Simulation summary

Lu<sub>2</sub>HfN<sub>3</sub> (#164) by r²SCAN → γ (most stable face and termination) 1.47 J/m2, Φ (lowest-energy face, lowest-energy termination) 1.77 eV
Mn<sub>4</sub>Co<sub>5</sub>Ga (#123) by r²SCAN → γ (most stable face and termination) 0.92 J/m2, Φ (lowest-energy face, lowest-energy termination) 3.80 eV
Zr6RuTe2 (P-62m) by r²SCAN → γ (most stable face and termination) 0.62 J/m2, Φ (lowest-energy face, lowest-energy termination) 4.77 eV
BaMn4FeGeAs2 (P4/mmm) by r²SCAN → γ (most stable face and termination) 0.63 J/m2, Φ (lowest-energy face, lowest-energy termination) 1.36 eV
YHfN<sub>2</sub> (#166) by r²SCAN → γ (most stable face and termination) 1.43 J/m2, Φ (lowest-energy face, lowest-energy termination) 1.64 eV
SrTh<sub>3</sub>RuS<sub>3</sub> (#123) by r²SCAN+rVV10 → γ (most stable face and termination) 0.63 J/m2, Φ (lowest-energy face, lowest-energy termination) 1.53 eV
Sr2MgPt2 (Immm) by r²SCAN → γ (most stable face and termination) 0.60 J/m2, Φ (lowest-energy face, lowest-energy termination) 2.60 eV
Sr<sub>2</sub>Zr<sub>3</sub>N<sub>5</sub> (#194) by r²SCAN → γ (most stable face and termination) 1.25 J/m2, Φ (lowest-energy face, lowest-energy termination) 2.88 eV